DFT results

Si_C near the 4H-SiC(11-20)/SiO2 interface, 4H-SiC side of interface 1, depth 0.5 Å, site with 4 Si neighbors; r2SCAN (remark: one site in one model; includes a wider rearrangement of the stack; involves a charge that breaks a bond of the interface's own; the same calculation in HSE06 missed its lab check); effective U for charge state +1 0.43 eV; effective U for charge state 0 1.77 eV; effective U for charge state -1 0.10 eV
reaction Ir(cod)(Cp)* → Ir(cyclo[CCHCHCHCH])(cod)* + H* on Ir(211) precovered with 7.7 CO per nm², 1.82 nm² cell, cod: 1,5-cyclooctadiene; rev-vdW-DF2 (remark: this method missed its lab check on clean surfaces' barriers; the saddle has no imaginary mode on a rigid slab; the barrier may be too low, as DFT didn't follow the whole path; any barrier to entering the layer is left out); TS energy vs. gas-phase reactant -0.78 eV
ZrHfO4 [#7], strontium substituting for hafnium complexed with scandium substituting for hafnium (Sr_Hf–Sc_Hf), polar orthorhombic phase, Hf and Zr in alternate (001) planes, charge 0, spin 1/2, about C1 symmetry, nucleus: O with 1 O at 2.08 Å, 2 Zr at 2.19 to 2.32 Å and 2 Hf at 2.20 to 2.25 Å, 2.08 Å from the atom with the most spin; HSE06 (remark: a lower, rearranged state exists); p contribution to the site's PAW-sphere spin magnetisation 0.298 electrons
non-crystalline Ta2O5 carrying 4.7 OH per nm² of surface, N atom (in C9H24N3Zr; bonded to 2 C and Zr; N-C 1.45 to 1.46 Å, N-Zr 2.07 Å) of the adsorbed product of the step O-H* + Zr(NEtMe)4 → O-Zr(NEtMe)3* + HNEtMe, surface coverage 0.79 nm⁻²; PBEsol ΔSCF on r2SCAN+rVV10 geometries (remark: its lab check passed, but had no case like this; one small patch, and a learned potential made the glass; the surface is metastable, as it has a lower form; the product may have lower forms); EB(N 1s) (adsorbate-free surface E_vac = 0, calibrated to one experimental line) 402.16 eV
alpha-Al2O3 [#167], silicon substituting for aluminum complexed with carbon substituting for aluminum (Si_Al–C_Al), charge -1, spin 1/2, about C1 symmetry, nucleus: O with 3 Al at 1.76 to 1.84 Å, 2.29 Å from the atom with the most spin; HSE06; p contribution to the site's PAW-sphere spin magnetisation 0.075 electrons
Si–N bond-breaking reaction between OH⁻ and a cluster mimicking silicon nitride (Si(NH2)3-NH2) under aqueous conditions, cluster-continuum, 1 added explicit waters, etchant at 1 M, addition–elimination via an adduct; ωB97M-V/SMD//B3LYP-D4 (remark: this method missed its lab check; the change with temperature is unreliable; with so few waters the barrier may be far off; ωB97M-V's Si-N barriers are far below those from measured etch rates); maximum Gibbs energy rise from the reactants or any minimum to a later transition state at 80 °C 69.8 kJ/mol; log10 k (Eyring, per bond, k in s⁻¹, 80 °C, 1 M etchant) 2.5
AlN, yttrium substituting for aluminum complexed with magnesium substituting for aluminum (Y_Al–Mg_Al), charge +1, spin 1, about C1 symmetry, nucleus: N with 2 Al at 1.88 to 1.91 Å, 1 Mg at 2.10 Å and 1 Y at 2.19 Å, with the most spin; DD-PBE0 on HSE06 geometries; ¹⁴N isotropic hyperfine coupling constant 12.6 MHz; dipolar hyperfine coupling T of ¹⁴N (A∥ = A_iso + 2T) 16.4 MHz; e²Qq/h (¹⁴N) 4.92 MHz; Voronoi spin population of the atom 0.732 electrons
β-Ga2O3 [C2/m], Ir on Ga's site, charge +2, spin 1, on the Ga site with 6 O at a mean 2.00 Å, about Cs symmetry, nucleus: Ir with 6 O at 1.91 to 2.01 Å, part of the defect and with the most spin; PBEsol on HSE06 geometries (remark: transition-metal guests' couplings missed their lab check; the orbital term is left out, and may be large; the isotropic part lacks core polarization); anisotropic ¹⁹³Ir hyperfine constant b (A∥ = a + 2b) 9.47 MHz
Ru2Al3 [I4/mmm], free-standing 0.75 nm diameter [100] nanowire, 10 atoms per repeat, as Al6Ru4, 300 K, current along the wire; r2SCAN (remark: not checked against measurements; magnetic here, unlike the bulk, perhaps spuriously; functionals differ widely on its moments; another spin state competes); ballistic conductance for a Fermi level shift of -0.2 eV 4.24 G₀; ballistic conductance for a Fermi level shift of -0.1 eV 4.85 G₀; ballistic conductance for a Fermi level shift of +0.1 eV 4.60 G₀; ballistic conductance for a Fermi level shift of +0.2 eV 4.66 G₀
o-ZrO2 (Pca2₁, polar), biaxial strain 0% in the (101) film plane, domain-wall-free switching along the path that swaps polar and spacer layers; r2SCAN+rVV10 (remark: this method missed its lab check; another path to the same state is lower; real films switch at far lower fields); intrinsic coercive field from max. dE/dP along the path, forward switching 13.1 MV/cm; ideal coercive field from the steepest point of the switching energy profile, backward 13.0 MV/cm
zinc at the coincidence-lattice interface of molybdenum (110) with the oxygen-terminated (0001) face of α-quartz SiO2, 1.19 nm² of interface per solute atom, surface cell ratio 17:6, relative rotation 4.7°, residual SiO2 strain -0.9% / -4.3%; PBEsol (remark: not checked against measurements; an idealized interface, with no sites tried inside the SiO2; the partner has distorted); segregation energy at the most stable site, relative to a substitutional site in bulk Mo (negative = favorable segregation) -1.11 eV
ZrSiO4 [#141], nitrogen substituting for oxygen complexed with lanthanum substituting for zirconium (N_O–La_Zr), most stable geometry for each charge state; HSE06 (remark: the pair may not be bound; the supercell may bias an open shell's anisotropy; not checked against measurements); change in formation energy per unit tensile biaxial strain in the (001) plane for charge state -1 with the Fermi level at the valence band maximum -363 meV/%; dE_f/dε for uniaxial stress ∥ [100] (ε > 0 in tension, q = -1, EF = E_VBM, min. over orientations) -189 meV/%; strain coefficient of the formation energy (tension positive) for uniaxial loading along [100] with free lateral relaxation, most positive over orientations, charge -1, Fermi level at EV -158 meV/%
Ga_Ru substitutional defect in amorphous Ru37Ta37N26, mean value over the sites sampled; RPBE on r2SCAN geometries (remark: not checked against measurements; a learned potential made the glass; only 2 sites gave a value); energy of substitution with Ga and Ru chemical potentials taken from the bulk elements -0.15 eV
diamond (Fd-3m) with Sb on 3.12% of the C sites (5.5×10²¹ cm⁻³), periodic array of neutral dopants, at the undoped r2SCAN lattice, no spin-orbit coupling; HSE06 on r2SCAN geometries (remark: not checked against measurements; the Fermi level is uncertain); EF − EC 0.565 eV
reactant complex of the gas-phase protolysis Co(tmeda)Cl2 + HN(CH3)2 → Co(N(CH3)2)(tmeda)Cl + HCl, quartet; tmeda: tetramethylethylenediamine; PW6B95-D3(BJ)//ωB97X-D3(BJ) (remark: not checked against measurements); H − H(separated reactants) at 298 K -62.8 kJ/mol
the reactant complex of the gas-phase protolysis Ta(CH3O)Cl4 + CH3OH → Ta(CH3O)2Cl3 + HCl, singlet; r2SCAN-D4//ωB97X-D3(BJ) (remark: not checked against measurements); H − H(separated reactants) at 298 K -89.1 kJ/mol
N on O's site near the interface of amorphous Al2O3 on amorphous InGaZn4O7, 6.4 Å into the amorphous InGaZn4O7 from interface 1, at a site bonded to 1 Ga + 1 In + 2 Zn; HSE06 (remark: one site in one model; the glass itself may hold the carrier; includes a wider rearrangement of the stack; this method missed its lab check; includes rebonding); energy of the vertical +1 → +2 charge transition level measured from the valence band edge of amorphous InGaZn4O7 -0.11 eV; lattice relaxation energy following the vertical +1 → +2 transition 1.59 eV; configuration coordinate displacement ΔQ for the +2/+1 transition 12.2 amu^½ Å
β-Si3N4, antisite silicon on the nitrogen sublattice complexed with magnesium substituting for silicon (Si_N–Mg_Si), 3-fold Si-coordinated N site, mean distance 1.73 Å, total magnetic moment 1 μB for q = 0 and 0 μB for q = -1, metastable configuration for q = -1; r2SCAN; configuration coordinate displacement ΔQ for the 0/-1 transition 1.77 amu^½ Å; largest shift in atomic position between the relaxed 0 and -1 charge states 0.27 Å
tetragonal SrTiO3 [I4/mcm], Mn on Ti's site, net spin 4 μB at charge -1 and 5 μB at charge -2; DD-r2SCAN (remark: depends on the cell's size; may include a distortion of the host itself; from an extrapolated curve; such barriers missed their lab check, and real ones can be far lower); classical e⁻ capture barrier (CCD curve crossing, q_initial = -1) 0.05 eV; Marcus-theory energy barrier to electron capture, initial charge -1 0.04 eV; hole capture barrier Eb (classical, CCD, initial charge state q = -2) 0.57 eV; Marcus barrier for hole capture in charge state -2 0.49 eV
amorphous InGaZnO4 quenched at 3 K/ps, O atom (bonded to 2 In and 1 Zn; 3.20 Å from the defect) at interstitial H (charge +1; as a hydroxyl; nearest metals Ga at 2.3 Å, Ga at 2.6 Å, In at 2.8 Å, Zn at 2.9 Å and In at 3.0 Å); r2SCAN (remark: such values missed their lab check; a learned potential made the glass; includes a lasting rearrangement of the glass); ¹⁷O QCC (C_Q) 5.19 MHz; asymmetry parameter of the nuclear quadrupole interaction 0.22
N_O defect near the interface of SiO2 with the polar faces of GaN, amorphous SiO2 on GaN(0001) (Ga face), interface no. 1, 1.3 Å from the interface into the SiO2, nearest neighbours 1 Ga + 1 Si; HSE06 (remark: one site in one model; this method missed its lab check); isotropic N-14 hyperfine coupling constant of the atom with the largest spin density, charge state +1 27.2 MHz
gaseous VCl3(NEt2), name: trichloro(diethylamido)vanadium; B2GP-PLYP-D3(BJ)//ωB97X-D3(BJ) (remark: not checked against measurements; the double hybrid and the other functionals disagree; spin-contaminated; the ion is at best metastable); adiabatic IE 6.45 eV
a-In–Ga–Zn–O with cation ratio In:Ga:Zn = 1:1:2, Zn atom (neighbours O at 1.85, 1.87 and 1.96 Å; nearest metal Zn at 2.94 Å; 2.37 Å from the defect) at an O vacancy (charge +2; the missing O was bonded to 4 Zn; nearest metals Zn at 1.9 Å, Zn at 2.2 Å, Zn at 2.4 Å, Zn at 2.7 Å and Zn at 2.9 Å); HSE06 ΔSCF on r2SCAN geometries (remark: not checked against measurements; a learned potential made the glass; without the cell's charged background, about 0.2 eV higher per unit of positive charge); Zn 2p core-level binding energy shift relative to the Zn average in the defect-free film 0.47 eV
monoclinic HfO2, tantalum substituting for hafnium complexed with aluminum substituting for hafnium (Ta_Hf–Al_Hf), defect charge -1, electron spin 1/2, point symmetry ~C1; DD-PBE0 on HSE06 geometries; summed spin population Σρ(Al) 0.00 electrons; summed spin population Σρ(Hf) 0.10 electrons; summed spin population Σρ(O) 0.26 electrons; summed spin population Σρ(Ta) 0.65 electrons